Simulation summary

## O-terminated TiN(111) with 1 ML O on the sites of the next N layer and H on 1/3 of the O atoms, tricarbonyl(trimethylenemethane)ruthenium adsorbed on a full inhibitor layer of 3-hexyne (bound by hexyne + H* → C6H11*; 3.1 per nm²), less one molecule per cell,, 1.62 nm² cell
transition-state theory on r²SCAN+rVV10 results
remark: not checked against measurements; with estimated vibrations
log10 of the molecular desorption rate constant in s⁻¹ at 150 °C: 12.5